* La5Te7 (001) surface (C2/m): RPBE adsorption energy of intact H2O (RPBE) -0.71 eV
* Ni2RhZr (111) surface (P4/mmm): RPBE adsorption energy of intact H2O (RPBE) -0.53 eV
* ThSi2-type yttrium disilicide (105) surface (I41/amd): RPBE adsorption energy of intact H2O (RPBE) -0.56 eV
* SnZn2Zr (111) surface (P4/mmm): RPBE adsorption energy of intact H2O (RPBE) -0.45 eV
* GeSc5Se5 (010) surface (C2/m): RPBE adsorption energy of intact H2O (RPBE) -0.52 eV
* CuSb3Sn2 (11-1) surface (Cc): RPBE adsorption energy of intact H2O (RPBE) -0.28 eV
* Au2HfPd (001) surface (Pmmn): RPBE adsorption energy of intact H2O (RPBE) -0.39 eV
* Ti4C3N (Pm-3m), (100) surface: RPBE adsorption energy of intact H2O (RPBE) -0.25 eV
* B4Ta2Zr (112) surface (Immm): RPBE adsorption energy of intact H2O (RPBE) -0.72 eV
* CaInPt (210) surface (Pnma): RPBE adsorption energy of intact H2O (RPBE) -0.57 eV
* AgErSn (10-12) surface (P63mc): RPBE adsorption energy of intact H2O (RPBE) -0.77 eV
* LiNiCu2 (Cmmm), (021) surface: RPBE adsorption energy of intact H2O (RPBE) -0.45 eV
* Co2Ni13 (P-1), (2-10) surface: RPBE adsorption energy of intact H2O (RPBE) -0.13 eV
* Bi2La3Te (010) surface (Immm): RPBE adsorption energy of intact H2O (RPBE) -0.50 eV
* HfIn2Mg (111) surface (P4/mmm): RPBE adsorption energy of intact H2O (RPBE) -0.45 eV
* MnRu4Ta3 (100) surface (P4/mmm): RPBE adsorption energy of intact H2O (RPBE) -0.64 eV
* Hf5N8Sc3 (01-12) surface (R-3m): RPBE adsorption energy of intact H2O (RPBE) -0.35 eV
* HfMnSi (101) surface (Pnma): RPBE adsorption energy of intact H2O (RPBE) -0.72 eV
* Fe2MoAl (Fm-3m), (110) surface: RPBE adsorption energy of intact H2O (RPBE) -0.29 eV
* Al5Ir3La2 (010) surface (Ibam): RPBE adsorption energy of intact H2O (RPBE) -0.48 eV
* ordered Hf0.5Zr0.5N (10-14) surface (R-3m): RPBE adsorption energy of intact H2O (RPBE) -0.36 eV
* AsIn2S (210) surface (P4/mmm): RPBE adsorption energy of intact H2O (RPBE) -0.18 eV
* Ca2IrSi (0001) surface (R3m): RPBE adsorption energy of intact H2O (RPBE) -0.53 eV
* Ti3MnCo4 (R-3m), (01-18) surface: RPBE adsorption energy of intact H2O (RPBE) -0.61 eV
* N4Sc3Ti (201) surface (Cmmm): RPBE adsorption energy of intact H2O (RPBE) -0.35 eV
* Ni3PtGe4 (P21/m), (012) surface: RPBE adsorption energy of intact H2O (RPBE) -0.07 eV
* C3TaTi2 (130) surface (Immm): RPBE adsorption energy of intact H2O (RPBE) -0.32 eV
* Ba2Pt (0001) surface (R-3m): RPBE adsorption energy of intact H2O (RPBE) -0.29 eV
* Cu2GaLa2 (001) surface (Immm): RPBE adsorption energy of intact H2O (RPBE) -0.56 eV